According to HSE, a neutral Ge vacancy (next to 1 Si and 3 Sn) in GeSiCSn in Pm (32-atom cell, from the pure elements) (remark: doubtful: it includes the strain energy of another functional's geometry) has a formation energy of -0.07 eV.